Simulation summary

With ωB97X-D3(BJ), we obtain for gaseous ZnH(NH2) (name: amidohydridozinc) a center-to-ligand Zn-H separation of 1.523 Å, a d(Zn–N) of 1.816 Å and a θ(H–Zn–N) of 177 °.
With HSE06-D3(BJ)//r2SCAN+rVV10, we obtain for the reaction Si(nPr)(OMe)3 → Si(nPr)(OMe)2* + OMe* (opening one of the surface's Si-Si bonds; Si(nPr)(OMe)3 = trimethoxy(propyl)silane) on Si(100)-(2×1), with one H on each dimer atom (1.18 nm² cell) (remark: not checked against measurements) an energy of the adsorbed products relative to the separated reactants of -0.10 eV.
Calculations on B2 NiAl in Pm3̄m (cell and coordinates from the r²SCAN meta-GGA) with DFT-HSE06 yield an average carrier speed at the Fermi level of 10.5 ×10⁵ m/s.
Calculations on rutile TiO₂ codoped with 1 Dy_Ti and 1 F_O per 8 f.u. (space group Cm, lowest-energy configuration sampled, fully relaxed at zero pressure, a ≤ b in the parent rutile frame) with DFT-PBEsol (remark: the same calculation in PBEsol on the r2SCAN+rVV10 structure missed its lab check) yield an aa component of the electronic dielectric tensor of 5.98, a high-frequency dielectric constant along b of 5.98 and an optical-frequency dielectric constant for E ∥ c of 6.81.
Calculations on S_Se in free-standing monolayer 1T-PtSe₂ with dielectric-dependent range-separated hybrid r2SCAN yield a q at E_F = E_VBM + E_g/2 of 0.00 e and a lone stable charge state of 0.00 e.
With HSE06-D3(BJ)//r2SCAN+rVV10, we obtain for the ligand transfer F* + GeCl4 → Cl* + GeFCl3, which hands Cl to a top In atom (originally bonded to 6 F) on InF3(01-12) (1.17 nm² cell) (remark: not checked against measurements) an adsorption energy before reaction (negative if bound) of -0.43 eV, a reaction energy from the separated reactants to the separated products of -0.27 eV, a reaction energy from the separated reactants to the adsorbed products, before desorption of -0.60 eV and a desorption energy (E_des) of the gas-phase product of 0.33 eV.
Calculations on SiMe2(NMe2)2 adsorbed on bare rutile TiO2(110) (associative (non-dissociative) adsorption at 0.87 nm⁻²) with RPBE-D3//r2SCAN+rVV10 (remark: not checked against measurements; depends on the slab's thickness) yield an adsorption energy E_ads (negative = exothermic) of -1.31 eV.
With r2SCAN+rVV10, we obtain for (Mg, Ta)-codoped w-AlN with Mg on 4.17% and Ta on 2.08% of cation sites (zero external stress, random alloy modelled by one Al₄₅Mg₂TaN₄₈ SQS) an effective CN of N of 4.0 and a mean bond length at N sites of 1.895 Å.
With ωB97M-V//ωB97X-D3(BJ), we obtain for the gas-phase dissociative ionization e⁻ + AlCl3(PH3) → AlCl3⁺ + PH3 + 2 e⁻ (remark: not checked against measurements) an E_th (thermochemical, 0 K) of 12.12 eV.
Calculations on the adsorbed product of the step HfCl4 → HfCl3* + Cl* on clean (0001) surface of β-Si₃N₄ (adsorption density 0.67 nm⁻²) with r2SCAN on r2SCAN+rVV10 geometries (remark: the surface is metastable, as it has a lower form; the product may have lower forms) yield an adsorbate-induced vacuum level shift relative to the adsorbate-free surface of -0.32 eV.
With CCSD(T)//ωB97X-D3(BJ), we obtain for the gas-phase dissociative electron attachment e⁻ + SiCl2(NHMe2) → SiCl(NHMe2) + Cl⁻ (remark: not checked against measurements) an E_th (thermochemical, 0 K) of 0.92 eV.
Calculations on interstitial F in TiAl3 in I4/mmm (most stable site, F next to 2 Al and 1 Ti) with DFT-r2SCAN yield a ħω_min of the three F normal modes (frozen host) of 20 meV, an intermediate ħω of the three localized F modes in a rigid host lattice of 47 meV and a vibrational quantum hν of F in a rigid host (stiffest of three modes) of 59 meV.
With DD-PBE0, we obtain for O_i defect in amorphous In-Ga oxide, cation ratio In:Ga = 1:5 (at a site where it rests at charge 0 as a peroxide ion, with O bonded to Ga at 1.89 Å, In at 2.19 Å, and O bonded to Ga at 1.92 Å, Ga at 1.99 Å, Fermi level at the conduction band minimum, against ½O2) (remark: a learned potential made the glass; not checked against measurements, and a related check on crystals missed; one site in one model) a charged-state formation energy (q = 0) of 1.09 eV and a charged-state formation energy (q = -2) of -2.77 eV.
With HISS, we obtain for an N vacancy with added H near the interface of pseudomorphic Al0.25Ga0.75N on GaN(0001) (depth 1.6 Å in the GaN, Ga-polar (0001) face against Al₀.₂₅Ga₀.₇₅N, interface 1) (remark: one site in one model; the passivant doesn't stay bonded at the defect; not checked against measurements) an energy gain on capture of a free H atom (positive if bound) without change of the charge state +2 of 3.45 eV, a hydrogen binding energy referenced to the free atom (Fermi energy at the GaN valence-band maximum, positive if favourable) of 2.54 eV and a BE w.r.t. free H atom (positive = bound, midgap E_F in GaN) of 2.28 eV.
With DFT-r2SCAN, we obtain for a Ga atom (bonded to 5 O; to 4 O without the defect; 3.81 Å from the defect) at an O vacancy (charge 0; the missing O was bonded to 2 Ga; nearest metals Ga at 1.3 Å, Ga at 1.6 Å, Ga at 3.0 Å, Ga at 3.5 Å and Ga at 3.7 Å) in Ga₂O₃ in the amorphous state (remark: not checked against measurements; a learned potential made the glass; includes a lasting rearrangement of the glass; with the core hole its sign may differ) a ΔE_B(Ga 1s, initial state) with respect to the pristine-film Ga average of -0.32 eV and a ΔE_B(Ga 1s, initial state) with respect to the same site in the defect-free cell of 0.04 eV.
With PBE0-D3(BJ)//ωB97X-D3(BJ), we obtain for the gas-phase dissociative electron attachment e⁻ + ZnMe(tBu) → Zn(tBu)⁻ + CH3 (remark: not checked against measurements) an E_th (thermochemical, 0 K) of 2.03 eV.
With r2SCAN+rVV10, we obtain for the reaction Ga(CH3)2* → GaCH3* + CH3* (decomposition of an adsorbed fragment; the group's CH3 moves to a surface Ga atom that is two bonds from its site, and its Ga atom bonds to a surface As atom that is bonded to its site) at a threefold atom at the trench's edge and the dimer atom that it bears (Ga-CH3 and As-Ga(CH3)2) on otherwise clean GaAs(001)-β2(2×4) (2.55 nm² cell) (remark: the surface rearranged as it relaxed) a zero-point correction to the activation barrier of -0.03 eV and a change in the calculated reaction energy on including ZPE of 0.00 eV.
With optB88-vdW on rev-vdW-DF2 geometries, we obtain for an ordered monolayer of the carboxylic acid C9H18O2 (R-COOH → RCOO* + ½ H2, R = octyl) on adsorbate-free Ta(110) surface (2-molecule cell, 5.21 molecules/nm²) (remark: not checked against measurements; a carboxylate has bent over, and binds through its carbon too) a per-molecule reaction energy ΔE_r (from the uncoated surface and gaseous reactant, ΔE_r < 0 favorable) of -3.77 eV.
With PBE0-D3(BJ) on r2SCAN+rVV10 geometries, we obtain for the reaction Si-CH3 + NH3 → Si-NH2 + CH4 of one molecule with one Si-CH3 bond in a-SiCN:H with 39 at.% H (modeled as Si₃₆N₂₂C₂₈H₅₄) (single typical site: bond length 1.87 Å, Si under attack with 2 N and 2 C neighbors, departing C with 3 H and 1 Si neighbors and angles to the bond of 110°, 111° and 113°) (remark: not checked against measurements; the glass is a bond-switching model) an energy of the molecular precursor state relative to the gas-phase molecule plus the empty glass of 0.25 eV.
Calculations on an O atom (bonded to 1 In and 2 Ga; 3.42 Å from the defect) at an O vacancy holding one H (charge -1; as H on metal; the missing O was bonded to 1 Ga and 2 Zn; nearest metals Ga at 1.8 Å, Zn at 2.1 Å, Zn at 2.6 Å, In at 2.9 Å and Ga at 3.1 Å) in reduced-density amorphous InGaZnO₄ (ρ = 5.53 g cm⁻³) with DFT-r2SCAN (remark: not checked against measurements; a learned potential made the glass; the structure isn't a minimum in HSE06; it may ionize in a larger cell; metals trap two of the electrons, and in HSE06 such forms are almost never as stable as charge +1; includes a lasting rearrangement of the glass; without the cell's charged background, about 0.2 eV higher per unit of positive charge; with the core hole its sign may differ) yield a ΔE_B(O 1s, initial state) with respect to the pristine-film O average of -0.04 eV and a ΔE_B(O 1s, initial state) with respect to the same site in the defect-free cell of -0.35 eV.
With rev-vdW-DF2, we obtain for *Al(C₂H₅)Cl₂ → *Al(C₂H₅)Cl + *Cl on Al₃Ta(110) (Al-terminated) (remark: this method missed its lab check) a forward barrier E_a,fwd, referenced to the adsorbed reactant of 0.50 eV and an apparent activation energy relative to the gas-phase reactant of -1.58 eV.
Calculations on Hf₀.₅Zr₀.₅O₂ in the polar orthorhombic phase (space group Pca2_1, No. 29) with uncompensated V_O on 3.12% of O sites ((111) thin film under 0% biaxial strain, one quasirandom Hf₁₆Zr₁₆O₆₂ supercell) with DFT (LDA) (remark: not checked against measurements) yield an average clamped static dielectric constant of 22.8, a film k value (static, out-of-plane, fixed strain) of 22.7, a mean electronic dielectric constant of 5.83, an ε_11^S (static, a = long axis) of 20.5, a static dielectric tensor component ε_22 at constant strain of 24.9 and a polar-axis (c) static dielectric constant, strain-clamped of 22.9.
With r2SCAN with HSE06 band edges, we obtain for Re on Mg's site in MgO in Fm-3m (in the growth that favours it most, with chemical potentials relative to the elements of 0 eV for Re and -3.48 eV for Mg) (remark: not checked against measurements) a defect formation energy at the valence band maximum (q = +2) of -4.16 eV, a defect formation energy at the valence band maximum (q = +1) of -0.55 eV, a defect formation energy at the valence band maximum (q = 0) of 4.04 eV, a defect formation energy at the valence band maximum (q = -1) of 9.55 eV and a ΔH_f (E_F = E_VBM + E_g/2) of 2.38 eV.
With DFT-r2SCAN, we obtain for O vacancy near the amorphous Al₂O₃/amorphous InGa₃Zn₂O₈ interface (site with 2 Al, 1 Ga and 1 In neighbors in amorphous Al₂O₃, 0.4 Å away from interface 2) (remark: one site in one model; one charge is only metastable; includes a wider rearrangement of the stack; not converged with the cell's size; a lower structure may be missing; the same calculation in HSE06 missed its lab check) a thermodynamic transition level ε(+2/+1) relative to the valence band maximum of amorphous InGa₃Zn₂O₈ of 3.32 eV.
Calculations on CO₂ dissociation to CO + O on Ru(0001) with 5.9 preadsorbed CO per nm² (A = 1.02 nm²) with RPBE//rev-vdW-DF2 yield an activation barrier for the back reaction starting from separately adsorbed products of 1.56 eV and an E_TS(covered) − E_TS(clean), both relative to the gas phase of 0.36 eV.
With DFT-r2SCAN, we obtain for an In atom (bonded to 5 O; 2.13 Å from the defect) at an O vacancy (charge +2; the missing O was bonded to 2 In and 2 Zn; nearest metals Zn at 2.1 Å, In at 2.1 Å, In at 2.5 Å, Zn at 2.7 Å and Zn at 3.3 Å) in amorphous indium gallium zinc oxide with an atomic ratio of In:Ga:Zn = 1:1:2 (remark: such values missed their lab check, which had only other elements; a learned potential made the glass) a quadrupole coupling constant C_Q of ¹¹⁵In of -231 MHz and a quadrupolar asymmetry parameter η_Q of 0.51.
Calculations on a C atom (in C2H5S; bonded to 2 H, C and S) of the adsorbed product of the step OH* + EtSH → SEt* + H2O on hydroxylated m-HfO₂(1̄11) with terminal and bridging OH coverages of 2.3 and 2.3 nm⁻² (adsorption density 0.76 nm⁻²) with PBEsol ΔSCF on r2SCAN+rVV10 geometries (remark: its lab check passed, but had no case like this; the product may have lower forms) yield a C 1s BE (vs. E_vac of the adsorbate-free surface, one-point calibration to experiment) of 289.71 eV.
With ωB97M-V//ωB97X-D3(BJ), we obtain for the gas-phase dissociative electron attachment e⁻ + Ru(C2H4)(CO)4 → Ru(CO)4⁻ + C2H4 (remark: not checked against measurements) an E_th (thermochemical, 0 K) of -0.45 eV.
Calculations on the C-doped Σ13 (320)[001] symmetric tilt GB in fcc Cu (interstitial solute, areal density 1.45 nm⁻²) with DFT-r2SCAN yield a smallest distance between an carbon atom and any copper atom of 1.95 Å, a net atomic charge of the C solute from Bader analysis of -0.98 e and a Δδ_n (normal expansion, relative to clean GB) of 0.06 Å.
Calculations on the gas-phase dissociation Bi(NMe2)2 → Bi(NMe2) + NMe2 with PBE0-D3(BJ)//ωB97X-D3(BJ) (remark: not checked against measurements; a ground state's spin is unsure) yield an energy required to break the bond at T = 0 K of 1.37 eV.
Calculations on a Zn atom (neighbours O at 2.01, 2.04, 2.10, 2.10 and 2.19 Å; nearest metal Zn at 3.01 Å) in amorphous In-Ga-Zn oxide (In:Ga:Zn = 1:3:2) (defect-free, quenched sample 5) with r2SCAN ΔSCF (remark: not checked against measurements; a learned potential made the glass) yield a Zn 2p core-level binding energy shift relative to the Zn average in the defect-free film of -0.07 eV.
With DFT-r2SCAN, we obtain for an O atom (bonded to 2 In and 2 Ga; 3.80 Å from the defect) at an O vacancy (charge +2; the missing O was bonded to 4 In; nearest metals In at 2.3 Å, In at 2.3 Å, In at 2.6 Å, In at 2.6 Å and In at 3.3 Å) in amorphous indium gallium zinc oxide with an atomic ratio of In:Ga:Zn = 4:2:3 (remark: not checked against measurements; a learned potential made the glass; without the cell's charged background, about 0.2 eV higher per unit of positive charge; with the core hole its sign may differ) a ΔE_B(O 1s, initial state) with respect to the pristine-film O average of -0.22 eV and a ΔE_B(O 1s, initial state) with respect to the same site in the defect-free cell of -0.07 eV.